With DFT (r2SCAN), we obtain for GaRuV6 in Pm-3 a volume of 13.3 Å³ per atom.